Simulation summary

A (110) film of MgTiCuIn (about 11 Å thick, with Ga for the outermost In) was studied in HSE06, where its computed E_gap equals 0.00 eV.

Within r2SCAN+D3(BJ)-ATM, the (001) surface of Mg2PdSn2 (I41/amd) (9.8 Å film) is found to have an E_surf of 0.91 J m⁻².

LaNiGe2 (Pnma) was studied in HSE06, where its electronic density of states near the Fermi level (within about 0.4 eV) equals 0.315 states/eV per atom.

perovskite SrFeO3 was studied in r²SCAN, where its volume per atom equals 11.2 Å^3/atom.